Simulation summary

tetragonal Ag1 Al1 Au1 Ga1 Te4 [I-4], temperature: 600, bands: hse06, carriers: holes, doping: 19 | strained cells' stresses (r²SCAN+rVV10) | P-wave modulus M as provided to AMSET 79 GPa
Ba8AgP5 [P2221] | r²SCAN+rVV10 | cell volume per atom 33.4 Å^3/atom
monoclinic Bi1 Rb1 S2 [C2/c], temperature: 300 | Boltzmann equation in PET-MAD, on a structure that the potential relaxed and DFT didn't | wave-like tunneling fraction of κ<sub>L</sub> at room temperature from the Boltzmann transport equation with a machine learning potential 13.41 % | proportion of heat-carrying phonon scattering due to 4-phonon interactions at room temperature (Peierls-Boltzmann equation, machine-learning force field) 13.5 % | phonon MFP at 50% of cumulative κ<sub>L</sub> at room temperature from the Boltzmann transport equation with an MLIP 10.1 nm | lattice thermal conductivity along the a axis at room temperature from the Boltzmann transport equation with a machine learning interatomic potential 0.76 W/(m K) | MLIP-BTE κ<sub>l</sub> ∥ b at room temperature 0.55 W/(m K) | lattice contribution to the c-axis thermal conductivity at room temperature from Boltzmann transport theory with a machine learning potential (MLP) 1.31 W/(m K)
trigonal C9 Mg1 Si9 [P3m1], (11-20) slab | PBEsol | electron work function 5.10 eV
MgCdSb2 [P212121] | r2SCAN | net magnetic moment μ 0.00 Bohr magnetons per atom
trigonal In2 Mg2 S4 Se1 [P-3m1] | HSE06 with spin-orbit coupling where it matters, over all directions | CBM effective mass 0.22 m₀
tetragonal Al1 As1 O4 [I4<sub>1</sub>md], temperature: 300, grain: 20 | r2SCAN | κ<sub>L</sub>,c(300 K) from DFT (r2SCAN) + phonon BTE 31.23 W/(m K)
monoclinic Bi2 F4 O2 Zn1 [P2<sub>1</sub>/c] | HSE06 | calculated smallest direct gap 4.26 eV | crystallographic density D<sub>x</sub> 8.03 g cm⁻³ | ΔE vs. competing phases 23 meV/atom
monoclinic La5 O12 V2 [C2] | Boltzmann equation in r²SCAN+U | proportion of κ<sub>lat</sub> due to intermode phonon tunnelling at room temperature (Boltzmann transport, r²SCAN+U) 21.62 % | mean relative phonon linewidth at room temperature (r2SCAN+U) 4.6 %
monoclinic As2 Te3 [P2<sub>1</sub>/c], temperature: 300, bands: hse06, carriers: holes, doping: 19 | AMSET without the carriers' screening of phonons (r²SCAN's bands fitted to HSE06's, without spin-orbit coupling) | relative contribution of polar optical phonons to hole scattering in the pure crystal at room temperature 69 % | 1/τ<sub>POP</sub> (holes, pure crystal, 300 K) 43.8 per ps | σ (p = 10¹⁹ cm⁻³, 300 K, AMSET) 35 S/cm | AMSET thermopower at room temperature for 10¹⁹ cm⁻³ hole doping 417 μV/K
hexagonal C3 Mo1 V2 [P6<sub>3</sub>/mmc] | r2SCAN | crystallographic density D<sub>x</sub> 6.82 g cm⁻³ | ΔE vs. competing phases 40 meV/atom | cohesive energy of the solid 6.72 eV/atom | electronic DOS g(E<sub>F</sub>) 0.27 per eV per atom
orthorhombic Mg1 N16 Sc6 Ti8 Zn1 [P222] | r2SCAN | ΔR between polarizations at 633 nm 1 points | average interband ε<sub>2</sub> from 800 to 2500 nm 5.3 | average 700–1350 nm optical absorption per particle volume for a small spherical nanoparticle in water 23.2 μm² per μm³ | average 400–700 nm optical absorption per particle volume for a small spherical nanoparticle in water 10.4 μm² per μm³
hexagonal La1 O19 Ta7 [P-6c2], spin polarization neglected | r2SCAN | shear elastic modulus 36.1 GPa | Young's modulus of elasticity 102 GPa
tetragonal Be2 Co1 Ni1 [I4/mmm], (001) slab, spin polarization neglected | r2SCAN | surface energy 2.96 J m⁻²
trigonal Mn2 O6 Ti1 [P-31m] | r²SCAN+U | net magnetic moment μ 0.00 Bohr magnetons per atom
tetragonal C1 Si2 W2 Y1 [P4/mmm] | r2SCAN | calculated energy gap 0.00 eV
monoclinic Cl5 K1 Mo1 O1 [C2/m] | rev-vdW-DF2 | net magnetic moment μ 0.00 Bohr magnetons per atom
trigonal Mg2 S3 Sc1 [P-3m1] | r²SCAN+rVV10, for the best-conducting or the mean polarisation (remark: above a zero of ε1 at 1.38 eV that is too damped to count) | lowest plasmon energy for the electric field along the most conductive direction or averaged over directions 18.89 eV
trigonal Na1 Rb1 Sb2 Sn2 [P3m1], temperature: 600, bands: hse06, carriers: electrons, doping: 19 | AMSET without the carriers' screening of phonons (r²SCAN's bands fitted to HSE06's, with spin-orbit coupling) | AMSET-calculated electron mobility μ<sub>e</sub> at 600 K 107 cm²/(V s) | μ<sub>e</sub> (AMSET, 600 K, second-best axis) 132 cm²/(V s) | relative contribution of polar optical phonons to electron scattering in the pure crystal at 600 K 88 % | polar optical phonon scattering rate of electrons in the pure crystal at 600 K 54.9 per ps | AMSET carrier mobility at an n-type doping level of 10¹⁹ cm⁻³ and T = 600 K 91 cm²/(V s) | AMSET n-type conductivity at 600 K for n = 10¹⁹ cm⁻³ 147 S/cm
ScCu2Al [Fm-3m], spin-orbit: if heavy | r2SCAN | ρ<sub>ph</sub>(300 K) along the best-conducting direction (r2SCAN, SOC-corrected where applicable) 13.41 μΩ cm | maximum-to-minimum directional resistivity ratio from r2SCAN with any spin-orbit coupling correction 1.00 | electrical resistivity due to phonon scattering at 77 K in the Ziman approximation, using r2SCAN with any correction for spin-orbit interaction 2.16 μΩ cm | relative increase in electron-phonon resistivity with temperature at room temperature in r²SCAN (spin-orbit correction included, if any) 0.366 % per K | Drude momentum relaxation time of electrons at room temperature in r2SCAN, with any spin-orbit coupling correction included 13.7 fs | Drude plasma energy at the r2SCAN level, with any correction for the spin-orbit interaction 5.16 eV
triclinic Mo10 Pb1 Re2 S10 Se6 Th1 [P-1], temperature: 300 | Boltzmann equation in the hybrid HSE06 | average lattice thermal conductivity at room temperature from the Boltzmann transport equation (HSE06) 0.73 W/(m K) | κ<sub>L</sub> along the lowest-κ direction at room temperature (HSE06, BTE) 0.60 W/(m K) | κ<sub>L</sub> anisotropy (max/min) at room temperature from the HSE06 phonon BTE 1.55 | mean relative phonon linewidth at room temperature (BTE, HSE06) 2.13 % | off-diagonal fraction κ<sub>OD</sub>/κ<sub>L</sub> at room temperature from phonon Boltzmann transport at the HSE06 level 20.48 %
PrTbTe2 [R-3m] | r²SCAN+rVV10 (remark: 4f levels left out) | calculated energy gap 0.00 eV
trigonal Ba1 Mg1 O2 [P3<sub>1</sub>21] | TASK | TASK-calculated energy separation between the lowest direct gap and the fundamental gap 0.10 eV
rhombohedral Cu1 S2 Zn1 [R3m] | r2SCAN | hyperbolic bandwidth 0.29 eV | chroma 7 | color coordinate L* 51 | CIELAB red–green component -3 | yellowness (b*) -7 | minimum plasma frequency over polarization directions 0.10 eV
rhombohedral Ag2 Li1 Pt2 [R-3m] | rev-vdW-DF2 | crystallographic density D<sub>x</sub> 13.25 g cm⁻³ | ΔE vs. competing phases 51 meV/atom | electronic DOS g(E<sub>F</sub>) 0.34 per eV per atom
rhombohedral Mg3 Ni1 O8 Si2 [R-3m], temperature: 300 | r²SCAN+U | four-phonon scattering fraction for heat-carrying modes at room temperature from the Boltzmann transport equation with r2SCAN+U 3.0 % | mean free path at which the normalized cumulative κ<sub>ph</sub> reaches 0.5 at room temperature in r²SCAN+U BTE calculations 76.3 nm
trigonal Ca3 La1 Si8 [P-3m1] | r2SCAN | compression modulus 71 GPa
hexagonal Pa1 Ti1 U1 [P6<sub>3</sub>/mmc] | r2SCAN | calculated energy gap 0.00 eV
tetragonal Ag3 Au1 Mg4 Sb4 [I-4c2] | r²SCAN+rVV10 | ΔH<sub>f</sub> -0.28 eV/atom
cubic Ca2 Ge1 Sr3 [P4<sub>1</sub>32], wavelength: 633, thickness: 10 | r2SCAN | minimum plasma frequency over polarization directions 1.04 eV | ratio of the second-largest to the largest principal plasma energy 1 | reflectance (633 nm) 60 % | LSPR quality factor −ε′/ε″ (λ = 633 nm) 0.67 | color coordinate L* 82 | CIELAB red–green component -4
Ge4O3F9 [R3] | r²SCAN+rVV10 | maximum directional plasma frequency ω<sub>p</sub>,max 0.28 eV
hexagonal Bi1 Hf4 S3 [P-6m2], spin-orbit: if heavy | the Boltzmann equation for a metal (on r²SCAN's electron-phonon coupling, with PBEsol's spin-orbit correction) | ρ<sub>ph</sub>(300 K) 62.38 μΩ cm | ρ<sub>ph</sub>(300 K) along the best-conducting direction (r2SCAN, SOC-corrected where applicable) 45.08 μΩ cm | maximum-to-minimum directional resistivity ratio from r2SCAN with any spin-orbit coupling correction 5.95 | electron λ<sub>mfp</sub> (300 K, r2SCAN, any SOC correction applied) 6.2 nm | Drude momentum relaxation time of electrons at room temperature in r2SCAN, with any spin-orbit coupling correction included 10.3 fs | line resistivity at 8 nm linewidth and 300 K (square cross-section, r2SCAN with any spin-orbit coupling correction) 66.6 μΩ cm